DFT results

Within DFT-r2SCAN, nitrogen-site oxygen in CsC2N2I3 in Pmmn, #59 (1 in 8) is found to have a cell spin magnetic moment of 1 μB and a largest local magnetic moment (spin contribution) of 0.433 μB. BaHfAs2 in P63/mmc, #194 was studied in rMS-RPBEl (remark: doubtful: it includes the strain energy of another functional's geometry), where its formation energy equals -1.08 eV per atom. Ba2Pd6GaAs(11-20) in R-3m, #166 (9.9 Å film) was studied in r2SCAN+SOC (remark: doubtful: it includes the strain energy of another functional's geometry), where its γ_surf equals 0.98 J m-2. Within r2SCAN+SOC, Ca2Pt2Ge(100) in Fdd2, #43 (9.7 Å film) is found to have an average DOS within approximately ±0.2 eV of the Fermi level of 0.519 states/eV per atom. Within DFT-r2SCAN, TiAgAl2(100) in I-4m2, #119 (5.8 Å film) is found to have a work function of 4.08 eV. CoPd3Zr2Si4 in C222, #21 was studied in DFT-r2SCAN, where its average DOS within approximately ±0.4 eV of the Fermi level equals 0.406 states/eV per atom, its spin polarisation in the vicinity of the Fermi level equals 4.91 %, its G_VRH equals 76.52 GPa, its Hill Young's modulus E_H equals 199.5 GPa, its largest local magnetic moment (spin contribution) equals 1.244 μB and its mixing enthalpy with respect to I4/mmm Co2ZrSi2 and I4/mmm Pd2ZrSi2 equals 13.66 meV/atom. Within DFT-HSE06, the (11-20) surface of Pt2PdNi3 in P3m1 (6.7 Å film) is found to have a net spin moment of 0.73 μ_B/atom. When PtSi (Pnma) is measured, the work function is 5.4 eV (approximate mid-value of reported values). Within DFT-PBEsol, the (110) surface of orthorhombic PtSi in Pnma (6.1 Å film) is found to have a work function of 4.92 eV. Hf2TiO6(001) in P42/mnm, #136 (4.7 Å film) was studied in DFT-HSE06, where its electron affinity (EA) equals 1.65 eV. Within DFT-PBEsol, Ca2WO5 in C2, #5 is found to have a minimum optical phonon frequency ω_min at the Γ point (imaginary modes negative) of 152.9 cm⁻¹. Neutral interstitial carbon in YNiP in P63/mmc, #194 (36-atom cell, from the pure elements) was studied in DFT-HSE06 (remark: doubtful: it includes the strain energy of another functional's geometry), where its formation energy equals 2.32 eV. Within HISS, oxygen-site phosphorus in Gd2O3 in Ia-3, #206 (1 in 24) is found to have a computed occupied-unoccupied gap of 2.360 eV, a cell spin magnetic moment of 113 μB and a largest local magnetic moment (spin contribution) of 6.936 μB. Within DFT-r2SCAN, HfMoSi4 in P4/mmm, #123 is found to have an a-axis length of 3.221 Å, a unit-cell edge length c of 8.436 Å, a crystallographic density D_x of 7.340 g/cm^3, a mean NN distance of 2.628 Å and a min. internuclear distance of 2.584 Å. NdP5(001) in P21/m, #11 (10.4 Å film) was studied in DFT-PBEsol (remark: doubtful: the result may owe much to the strain of another method's geometry), where its work function equals 4.42 eV. A neutral silicon vacancy (site 3 of 4) in Sn4Si4CGe7 in Pm, #6 (32-atom cell, from the pure elements) was studied in DFT-HSE06 (remark: doubtful: it includes the strain energy of another functional's geometry), where its formation energy equals 1.66 eV. Within MS0, CrP4 in C2/c, #15 is found to have a computed energy gap of 0.20 eV.